Simulation summary

V4Bi4O15Cl (P1, triclinic) was studied in r²SCAN, where its theoretical largest eigenvalue gap in the neighborhood of the Fermi level equals 1.371 eV and its theoretical energy gap between occupied and unoccupied states equals 0.966 eV.
The (11-20) surface of ZnSiN2 (R-3m) (8.5 Å film) was studied in PBEsol, where its valence band maximum below the vacuum level equals 5.34 eV.
Within optB88-vdW, AuGaAl (P4mm) (remark: doubtful: it includes the strain energy of another functional's geometry) is found to have a formation energy from the elements of -0.17 eV/atom.
Within r²SCAN, Al5Mg(010) (C2/m, monoclinic) (7.3 Å thick film) is found to have a N(E) within ~0.2 eV of E_F of 0.441 states/eV per atom.
Within MACE-MPA-0 (machine-learned potential), Ba3SrHg2Bi4 (Cm) is found to have an atomic volume of 40.2 Å³ per atom.
Within PBE+D3(BJ), a nanosheet of Sb2S3 (C2/m, monoclinic) (thickness 1 layer) is found to have a conduction band minimum below the vacuum level of 4.70 eV.
The (101) surface of Ta2Si (I4/mcm) (3.9 Å film) was studied in PBE (remark: doubtful: it includes the strain energy of another functional's geometry), where its surface energy equals 2.58 J/m².
HfCeN2(110) (P4/mmm, tetragonal) (9.5 Å thick film) was studied in PBE, where its work function Φ equals 1.95 eV.